DFT results

At the r²SCAN on HSE06 geometries level, a vacancy–vacancy defect pair (VGe–VGe) in diamond-cubic Ge in Fd-3m, No. 227 (at the measured lattice, charge -3, spin 1/2, about C1 symmetry, nucleus: Ge with 3 Ge at 2.49 to 2.53 Å, 4.29 Å from the atom with the most spin) (remark: probably depends on the cell's size; sensitive to the k-mesh; rough, as it's sensitive to the k-mesh; the isotropic part lacks core polarization) shows a ⁷³Ge isotropic HF parameter a of 13.4 MHz and a ⁷³Ge anisotropic hf coupling A<sub>aniso</sub> (A∥ = A<sub>iso</sub> + 2A_aniso) of 0.63 MHz. According to PBEsol on HSE06 geometries, a vacancy–boron defect pair (VSi–BGe) in zinc blende Si<sub>0.5</sub>Ge<sub>0.5</sub> (an ordered alloy, charge -1, spin 1, about C3v symmetry, nucleus: Ge with 4 Si at 2.40 to 2.41 Å, 4.08 Å from the atom with the most spin, mean of 3 alike) (remark: the ground state is unsure; the isotropic part lacks core polarization) has a ⁷³Ge isotropic HF parameter a of -3.85 MHz and a ⁷³Ge anisotropic hf coupling A<sub>aniso</sub> (A∥ = A<sub>iso</sub> + 2A_aniso) of -0.73 MHz. At the DD-PBE0 on HSE06 geometries level, a germanium–carbon defect pair (GeSi–CSi) in α-quartz SiO<sub>2</sub> (charge -1, spin 1/2, about C1 symmetry, nucleus: Ge with 4 O at 1.80 to 2.00 Å, part of the defect and with the most spin) (remark: this charge is never the stable one; the isotropic part lacks core polarization) shows a ⁷³Ge isotropic HF parameter a of -907 MHz and a ⁷³Ge anisotropic hf coupling A<sub>aniso</sub> (A∥ = A<sub>iso</sub> + 2A_aniso) of -13.5 MHz. According to PBEsol on HSE06 geometries, a germanium interstitial (Ge<sub>i</sub>) in c-Si (charge +1, spin 1/2, about C3v symmetry, nucleus: Ge with 7 Si at 2.46 to 2.71 Å, part of the defect and with the most spin) (remark: this charge is never the stable one; probably depends on the cell's size; the isotropic part lacks core polarization) has a ⁷³Ge isotropic HF parameter a of -3.27 MHz and a ⁷³Ge anisotropic hf coupling A<sub>aniso</sub> (A∥ = A<sub>iso</sub> + 2A_aniso) of -6.21 MHz.